Formula, Case, Theory, Remark, Rh-C bond length in the transition state (breaking bond) [Å], "C–O distance in the transition state, forming bond [Å]", "abs(ν_imag) at the TS, rigid slab [cm⁻¹]", Bader charge on the adsorbate in the transition state (net) [e], ZPVE correction to the forward barrier height [eV]
the reaction Rh(MeCp)(chd)* + O* → Rh(MeCp)* + cyclo[CH(O)CHCH2CH2CHCH]* on Rh(211), "chd: 1,3-cyclohexadiene", rev-vdW-DF2, "the barrier may be too low, as DFT didn't follow the whole path; DFT didn't follow the whole path", 3.15, 1.70, 548, -0.60, -0.12